DFT results

α-cristobalite SiO2(101) with 4.9 single silanols per nm², bis(ethylcyclopentadienyl)ruthenium adsorbed on a full inhibitor layer of (dimethylamino)trimethylsilane (bound by SiMe3(NMe2) + H* → SiC3H9* + C2H7N; 2.5 per nm²), less one molecule per cell,, 1.63 nm² cell
functional: r²SCAN+rVV10
closest C···H contact, C of the molecule to H of the surface: 2.24 Å
height of the precursor Ru atom above the topmost heavy atom of the undisturbed layer: 1.7 Å
Bader charge of the adsorbate: 0.02 e

P21/c phase of ZrO2, +2% biaxial strain relative to the polar phase's (001) plane, lowest-energy orientation for this phase
functional: RPA@r²SCAN on r²SCAN+rVV10 geometries
remark: not checked against measurements
energy above the polar Pca2_1 film: -81.3 meV per formula unit

gas-phase reaction Al(dmap)Cl2 → AlHCl2 + CH3N(CH3)CH2C(CH3)O, dmap: 1-dimethylamino-2-propoxide
functional: ωB97M(2)//PBE0-D3(BJ)
remark: not checked against measurements
reaction enthalpy at 298 K: 318.5 kJ mol⁻¹

polar orthorhombic (Pca21) ZrO2 with La on 12.5% of the cation sites and Ta on 12.5% of the cation sites, stress-free, one quasi-random Zr24La4Ta4O64 cell, single domain, axis 1 the long one and 3 along the polarization as counted from fluorite
functional: DFT-LDA
remark: not checked against measurements; uncertain, as one strain is very soft; functionals disagree widely
piezoelectric charge coefficient (d33): -2.6 pm/V

Pca2₁ HfO2 with 12.5% Sc on cation sites, compensated by vacancies on 3.12% of O sites, unstressed, disorder represented by a single Hf28Sc4O62 quasirandom cell
functional: hybrid DFT (HSE06)
remark: not checked against measurements
bulk modulus (Voigt–Reuss–Hill average): 209 GPa
isotropic aggregate shear modulus, (GV + GR)/2: 103 GPa

transfer of one chlorine atom from adsorbed MoO(NH)Cl to the Mo/N-terminated β-Mo2N(001) surface to leave adsorbed MoO(NH)
functional: rev-vdW-DF2
remark: the program warned about an electronic state
Mo–Cl distance in the transition state, breaking bond: 2.73 Å
TS imaginary mode frequency with a frozen slab (absolute value): 79 1/cm
total net Bader charge of the adsorbed species in the TS geometry: -1.24 e
ΔZPE‡ (forward): -0.02 eV

gaseous Ir(hfac)(C2H4)2⁺, doublet, cation of: bis(ethylene)(hexafluoroacetylacetonato)iridium
functional: ωB97X-D3(BJ)
E_ZPE: 4.893 eV

the reaction Si2H6* + Cl* → SiH3SiH2* + HCl* on Si-terminated PtSi(011) (axes b < a < c)
functional: harmonic transition-state theory on r²SCAN+rVV10//rev-vdW-DF2
remark: the same calculation in rev-vdW-DF2 missed its lab check on barriers; only an estimate, as no saddle converged
log10 k_fwd (s⁻¹ per site, unit coverages) at 200 °C: 5.3
log10 k_fwd (s⁻¹ per site, unit coverages) at 300 °C: 6.5
log10 k_fwd (s⁻¹ per site, unit coverages) at 400 °C: 7.3
log10 of the reverse reaction rate per site in s⁻¹ at unit coverages and 300 °C: 11.3

reaction C2H2* → 2 CH* on Ni/Si-terminated NiSi(010) (axes b < a < c)
functional: harmonic transition-state theory on r²SCAN+rVV10//rev-vdW-DF2
remark: the same calculation in rev-vdW-DF2 missed its lab check on barriers; the barrier may be too low, as DFT didn't follow the whole path
log10 of the forward rate coefficient in s⁻¹ at 200 °C: 0.6
log10 of the forward rate coefficient in s⁻¹ at 300 °C: 2.8
log10 of the forward rate coefficient in s⁻¹ at 400 °C: 4.3
log10 of the reverse reaction rate per site in s⁻¹ at unit coverages and 300 °C: 1.2
log10 of the reactive uptake coefficient per gas-surface collision at T = 300 °C: 0.0

gas-phase reaction Si(CH3)2(N(CH3)2)2 + Si(CH3)(OSiH3)3 → Si(CH3)3(N(CH3)2) + Si(OSiH3)3(N(CH3)2), second reactant: a molecular model of a methyl; surface modeled: a low-k organosilicate
functional: ωB97M-V//ωB97X-D3(BJ)
remark: not checked against measurements
Δ‡H at 298 K (singlet PES, referenced to separated reactants): 219.7 kJ mol⁻¹

gaseous MoO2(OiPr), name: isopropoxodioxomolybdenum
functional: ωB97M-V//ωB97X-D3(BJ)
Mo 4d character of the orbital vacated on vertical ionization: 56 %
O 2p character of the orbital vacated on vertical ionization: 20 %
Mo 5s character of the orbital vacated on vertical ionization: 19 %
proportion of the orbital vacated on vertical ionisation lying outside the occupied shells of the free atoms: 6 %
RMS radius of the vertically ionized orbital: 1.4 Å

wurtzite AlN alloyed with Sc at 41.7% of the cation sites, (0001) film, biaxial strain ε = +1%, one Al28Sc20N48 quasirandom cell, lowest-lying unconstrained +P to −P path found, 48 f.u.
functional: DFT (PBEsol)
remark: not checked against measurements
energy barrier to polarisation reversal, ΔEb: 37.4 meV per formula unit

O2_i molecule in a-In-Ga-Zn-O at an In:Ga:Zn atomic ratio of 3:1:2, void-adjacent site where it sits as triplet O2 in charge state 0, neither O bonded to a metal
functional: HISS
remark: a learned potential made the glass; not checked against measurements, and a related check on crystals missed; one site in one model; includes a lasting rearrangement of the glass
transition level ε(0/2-) measured down from the CBM: 1.25 eV
transition level ε(0/1-) measured down from the CBM: 1.81 eV
transition level ε(1-/2-) measured down from the CBM: 0.68 eV

otherwise H-terminated Si(001)-(2×1), reaction SiH3Cl(g) → SiH3* + Cl* (dissociative adsorption) at neighbouring atoms of two dimers in one row (bare Si and bare Si), cell cross-section 2.36 nm² parallel to the surface
functional: ωB97M-V//r²SCAN+rVV10
remark: not checked against measurements
adsorption energy before reaction, E(adsorbed) − E(separated): -0.39 eV
reaction energy from separated reactants to product: -2.88 eV

oxidative attack of aqueous HO2⁻ on the Ge–Sn bond of the Ge(OH)3–SnH3 cluster model of GeSn, 3 additional explicit water molecules, 1 M etchant, stepwise oxidation
functional: ωB97M-V/SMD//B3LYP-D4
remark: this method missed its lab check
ΔE‡_elec(gas) contribution to ΔG‡ (25 °C): -113.8 kJ mol⁻¹
continuum solvation term of the activation Gibbs energy ΔG‡ at 25 °C: 109.0 kJ mol⁻¹
zero-point component ΔE_ZPE of the Gibbs activation energy at 25 °C: 7.4 kJ mol⁻¹
ΔH_therm contribution to ΔG‡(25 °C): -0.5 kJ mol⁻¹
entropic contribution (−TΔS‡) to the Gibbs free energy of activation at 25 °C: 56.7 kJ mol⁻¹

MgO [Fm-3m], copper interstitial (Cu_i)
functional: r²SCAN with HSE06 band edges
remark: a lower state may be missing; a further charge may be stable
maximum stable charge state, q_max: 2 e
lowest stable charge state: 0.00 e

ring-opening reaction of cyclo[CCHCHCHCHCH]* to adsorbed CHCHCHCHCCH over Mo(111)
functional: r²SCAN+rVV10//rev-vdW-DF2
remark: not checked against measurements
reaction energy relative to isolated adsorbed species, without coadsorbate interactions: -0.50 eV

amorphous 4:2:3 indium-gallium-zinc oxide, Zn atom (bonded to 4 O; 2.28 Å from the defect) at interstitial H (charge -1; as a hydroxyl; nearest metals Zn at 2.3 Å, Ga at 2.3 Å, Zn at 2.6 Å, Zn at 2.7 Å and In at 2.7 Å)
functional: DFT (r2SCAN)
remark: not checked against measurements; a learned potential made the glass; metals trap two of the electrons, and in HSE06 such forms are almost never as stable as charge +1; without the cell's charged background, about 0.2 eV higher per unit of positive charge; with the core hole its sign may differ
initial-state chemical shift of the Zn 1s binding energy from its mean in the defect-free film: -0.07 eV
initial-state chemical shift of the Zn 1s XPS binding energy from the same atom's defect-free value: -0.18 eV

initially bare InP(110), after adsorbing 4.1 Cl per nm², 1.47 nm² cell
functional: r²SCAN+rVV10
remark: a rebuilt layer, which a real surface needn't reach
mean Bader charge per added chlorine atom bonded to 2 In: -0.62 e
d_Cl-In (avg.), added Cl bound to 2 In: 2.554 Å

OH/H-terminated Ge(100)-(2×1) (one of each per dimer, all OH on the same side of the dimer row), band of the rock of CH3 bonded to C (mixed with the rock of CH2 bonded to C and N; the 3rd highest in wavenumber of 3 such; one mode per cell) at the reacting site after the step O-H* + Hf(NEtMe)4 → O-Hf(NEtMe)3* + HNEtMe, cell covering 1.3 square nanometres
functional: rev-vdW-DF2
remark: the product may have lower forms
ω_harm: 792 1/cm

gaseous Ru(iPrCp)2, name: bis(isopropylcyclopentadienyl)ruthenium
functional: r²SCAN-D4//ωB97X-D3(BJ)
remark: an electronic state is unsure
vertical ionization energy: 6.95 eV

Mg2Tl [P-62m], r2SCAN structure
functional: LAK + Boltzmann transport with a constant mean free path
remark: the same calculation in r2SCAN missed its lab check
295 K Hall concentration (unsigned, from the mean Hall coefficient): 5.54 ×10²² cm⁻³
carrier Hall mobility normalised to a mean free path of 1 nm at 295 K: 0.757 cm²/(V s)

unimolecular decomposition of FeH(CO)2(g) to Fe(CO)2(g) and H(g)
functional: B2GP-PLYP-D3(BJ)//ωB97X-D3(BJ)
remark: not checked against measurements; the double hybrid and the other functionals disagree; a ground state's spin is unsure; spin-contaminated
BDE at 0 K: 1.60 eV

clean (111) surface of copper, reaction [C6H6N]* + RuCp2 → C5H5* + [C6H6N]Ru(C5H5) (RuCp2 = bis(cyclopentadienyl)ruthenium) at a full inhibitor layer of aniline (bound by aniline → C6H6N* + ½ H2; 5.4 per nm²), cell footprint 1.48 nm²
functional: r²SCAN+rVV10
remark: not checked against measurements; a surface atom is drawn up, over an unknown barrier
energy of the separated products relative to the separated reactants: 3.81 eV

the reaction Ti(N(CH3)2)2Cl2* + Al* → Ti(N(CH3)2)2Cl* + AlCl* on Al-terminated γ-TiAl(110)
functional: rev-vdW-DF2
Ti–Cl distance in the transition state, breaking bond: 3.01 Å
Cl-Al bond length in the transition state (forming bond): 2.48 Å
TS imaginary mode frequency with a frozen slab (absolute value): 119 1/cm
total net Bader charge of the adsorbed species in the TS geometry: -1.76 e
ΔZPE‡ (forward): -0.02 eV

pristine TiN (100) facet, surface Ti atom (bonded to 5 N, and to F of the adsorbate; level with the adsorbate-free surface's top heavy atom; Ti-N 2.08 to 2.18 Å, Ti-adsorbate F 2.07 Å; one of 2 alike) beside intact adsorbed WF6, areal coverage of 0.86 per square nanometer
functional: r²SCAN on r²SCAN+rVV10 geometries
ground-state QTAIM charge of Ti: 1.84 e
Bader atomic charge q(Ti) in the core-hole final state, hole charge counted: 1.48 e

Cl_O defect in a-In-Ga-O (In/Ga = 1/2), at an O site with original bond lengths of 1.84 and 1.88 Å (Ga–O) and 2.17 Å (In–O), EF at the CBM, relative to ½Cl2 and ½O2
functional: DFT (r2SCAN)
remark: a learned potential made the glass; not checked against measurements; one site in one model
energy of formation for charge state +1: 2.03 eV

beryllium-doped HfO2, monoclinic P21/c polymorph, 3.12% cation-site substitution, 1.56% of O sites vacant as compensation, polar-phase (111) in-plane lattice, ε∥ = 0%, this phase in its lowest-energy epitaxial orientation, single quasirandom Hf31BeO63 supercell
functional: r²SCAN+rVV10
remark: not checked against measurements; the monoclinic phase is strongly distorted
mean static k value at fixed strain: 23.8
out-of-plane static dielectric constant at constant strain, long axis about 55° and twofold axis about 55° off the film normal, the normal lying in its acute angle: 20.2
mean electronic dielectric constant: 4.48
lowest principal clamped static permittivity ε^S: 15.2
intermediate principal value of the clamped static dielectric tensor: 22.1
maximum principal static dielectric constant, strain-clamped: 34.3

Si30C10O55H30 supercell representing OSG (SiCOH) with 1 terminal methyl per 3 Si, one H2O molecule
functional: transition-state theory on r²SCAN on r²SCAN+rVV10 geometries
remark: not checked against measurements; the glass is a bond-switching model; uncertain by an order of magnitude or more; a real film may be far more permeable; in some cells one of the path's saddles is unconfirmed, so the barrier may be too low, or a lower path may be missing
common logarithm of the infinite-dilution permeability in mol m⁻¹ s⁻¹ Pa⁻¹ at T = 200 °C (median of 5 supercells): -17.2
common logarithm of the infinite-dilution permeability in mol m⁻¹ s⁻¹ Pa⁻¹ at T = 400 °C (median of 5 supercells): -16.4

HfBr4 adsorption complex on clean Ru(0001), molecularly adsorbed at 0.99 per nm²
functional: r²SCAN+rVV10
adsorbate charge state from Bader charge analysis (net charge, electron gain negative): -0.28 e
ΔΦ: -0.79 eV

Si–Si bond cleavage in the silicon cluster model Si(OH)3-SiH3 by aqueous HO2⁻ with the O–O bond left intact, extra explicit waters: 3, etchant: 1 M, mechanism: associative
functional: DLPNO-CCSD(T)/CBS//B3LYP-D4 plus ωB97M-V/SMD solvation
remark: this method missed its lab check
Δ‡G at 25 °C (greatest increase from the reactants or any preceding local minimum): 49.5 kJ mol⁻¹
log₁₀(k_TST/s⁻¹) per bond (25 °C, [etchant] = 1 M): 4.1

the reaction CH3CNCH* → CH2CNCH* + H* on Al/Ir-terminated IrAl(110)
functional: optB88-vdW//rev-vdW-DF2
remark: not checked against measurements
reaction energy relative to isolated adsorbed species, without coadsorbate interactions: 0.32 eV